DFT results

With r2SCAN+rVV10, we obtain for RbSnIO₆ in #182 a shear modulus G of 26 GPa and a tensile modulus of 68 GPa.

Calculations on VCoOsZn in #129 with DFT-r2SCAN yield a shear modulus G of 116 GPa and a tensile modulus of 296 GPa.

With DFT-r2SCAN, we obtain for Nb₃B₄ in #71 a shear modulus G of 214 GPa and a tensile modulus of 513 GPa.

With r2SCAN+rVV10, we obtain for CsK2Au3As2 in R-3m a shear modulus G of 13.7 GPa and a tensile modulus of 35.3 GPa.